B1 strontia by DFT (PBE) -> directionally averaged hole effective mass (harmonic mean) 0.856 m_e
rhombohedral PbMgI₄ [R3̄m] by DFT (PBE) -> directionally averaged hole effective mass (harmonic mean) 0.949 m_e
BaCaTi2O6 [P4mm], -1.5% biaxial strain in the (001) plane by DFT (PBE) (remark: doubtful) -> directionally averaged hole effective mass (harmonic mean) 1.575 m_e
hexagonal GaSc₅N₆ [P6̄m2], uniaxial strain ε = +3% along [0001] by DFT (PBEsol) -> directionally averaged hole effective mass (harmonic mean) 0.279 m_e, ΔE vs. the undeformed cell 9.076 meV/atom, uniaxial stress σ (positive in tension) 7.302 GPa
tetragonal SrCaGaTaO₆ [I4̄], under biaxial strain of +2.4% in the (001) plane by r2SCAN meta-GGA (remark: doubtful) -> directionally averaged hole effective mass (harmonic mean) 1.827 m_e
Nb2O5 [I4/mmm] by DFT (PBE) (remark: doubtful) -> directionally averaged hole effective mass (harmonic mean) 1.470 m_e
rhombohedral GaScAl₂O₆ [R3], under biaxial strain of -1.5% in the (0001) plane by GLLB-SC (remark: doubtful) -> directionally averaged hole effective mass (harmonic mean) 2.013 m_e
orthorhombic LuSc₂F₉ [Cmmm] by DFT (PBE) (remark: doubtful) -> directionally averaged hole effective mass (harmonic mean) 2.811 m_e
CsCl-type caesium bromide, pressure: 4 GPa by PBEsol+D3 -> directionally averaged hole effective mass (harmonic mean) 0.794 m_e
orthorhombic Mo₃WS₈ [Imm2], under biaxial strain of +1.5% in the (010) plane by DFT-LDA -> directionally averaged hole effective mass (harmonic mean) 0.596 m_e, ΔE vs. the undeformed cell 7.110 meV/atom, average in-plane stress (tensile positive) 4.355 GPa
La2YAlO6 [P-6m2] by mBJ (remark: doubtful) -> directionally averaged hole effective mass (harmonic mean) 2.748 m_e
trigonal AlBP₂ [P3m1] by SCAN -> directionally averaged hole effective mass (harmonic mean) 0.434 m_e
monoclinic HfZrCl₈ [P2], under biaxial strain of +0.75% in the (001) plane by DFT-LDA (remark: doubtful) -> directionally averaged hole effective mass (harmonic mean) 1.910 m_e
rhombohedral lithium scandium tetrafluoride [R3̄m], strained +3% in shear between [0001] and [11̄00] by vdW-DF2 -> directionally averaged hole effective mass (harmonic mean) 2.463 m_e, ΔE vs. the undeformed cell 1.286 meV/atom, tangential stress 1.223 GPa
AlB7N8 [Cm], at 4 GPa by vdW-DF-C09 (remark: doubtful) -> directionally averaged hole effective mass (harmonic mean) 1.086 m_e
tetragonal CuZn₂GaS₄ [I4̄2m], under uniaxial strain of +2% in the [001] direction, other dimensions fixed by r2SCAN meta-GGA -> directionally averaged hole effective mass (harmonic mean) 0.558 m_e, ΔE vs. the undeformed cell 2.628 meV/atom, uniaxial stress σ (positive in tension) 2.202 GPa
GeSi5N8 [Pm], +1.5% biaxial strain in the (001) plane by DFT (PBE) -> directionally averaged hole effective mass (harmonic mean) 1.080 m_e, average in-plane stress (tensile positive) 6.204 GPa
tetragonal CsRbH₂ [P4/mmm] by vdW-DF-C09 -> directionally averaged hole effective mass (harmonic mean) 0.441 m_e, Hill-averaged shear modulus GH 12.04 GPa, Hill Young's modulus EH 28.81 GPa, C11 52.13 GPa, C12 -2.68 GPa
monoclinic Sc₄N₃F₃ [C2] by DFT-LDA -> directionally averaged hole effective mass (harmonic mean) 2.296 m_e
NaLiB2O4 [I-4], -1.2% uniaxial strain along [110] by DFT (PBE) -> directionally averaged hole effective mass (harmonic mean) 3.528 m_e, ΔE vs. the undeformed cell 0.734 meV/atom, uniaxial stress σ (positive in tension) -2.181 GPa
tetragonal tungstic oxide [P4/nmm], strained +1.5% in shear between [001] and [110] by WC (remark: doubtful) -> directionally averaged hole effective mass (harmonic mean) 1.683 m_e
double perovskite Cs₂CuBiCl₆ by optB88-vdW -> directionally averaged hole effective mass (harmonic mean) 0.472 m_e
Ge2STe [Cm], +1% biaxial strain in the (001) plane by DFT (PBEsol) (remark: doubtful) -> directionally averaged hole effective mass (harmonic mean) 0.166 m_e
triclinic nickel tantalate [P1̄], under biaxial strain of +1% in the (001) plane by DFT (PBEsol) (remark: doubtful) -> directionally averaged hole effective mass (harmonic mean) 4.183 m_e
orthorhombic Mg₂Hg₂SeTe₃ [Pmm2] by DFT (PBE) -> directionally averaged hole effective mass (harmonic mean) 0.140 m_e
PbSb2O6 [P-31m] by RPBE -> directionally averaged hole effective mass (harmonic mean) 0.805 m_e
orthorhombic LiInSnO₄ [Pmc2₁] by DFT (PBE) (remark: doubtful) -> directionally averaged hole effective mass (harmonic mean) 3.027 m_e
chalcopyrite AIS [I4̄2d] by optB88-vdW (remark: doubtful: the gap is so narrow that the bands may be inverted) -> directionally averaged hole effective mass (harmonic mean) 0.170 m_e
monoclinic Ga₇AlP₃As₅ [Cm] by PBE+D3(BJ) -> directionally averaged hole effective mass (harmonic mean) 0.125 m_e
tetragonal SrCaSn₂O₆ [P4/mmm] by TPSS (remark: doubtful) -> directionally averaged hole effective mass (harmonic mean) 1.016 m_e
rhombohedral gallium monosulfide [R3m], under uniaxial strain of +3.6% in the [0001] direction, other dimensions fixed by PBEsol+D3(BJ) -> directionally averaged hole effective mass (harmonic mean) 0.411 m_e, ΔE vs. the undeformed cell 3.651 meV/atom, uniaxial stress σ (positive in tension) 1.383 GPa
Sr3MgPtO6 [R-3c] by revPBE (remark: doubtful: the differences between the cells may be largely numerical noise or rounding) -> directionally averaged hole effective mass (harmonic mean) 1.749 m_e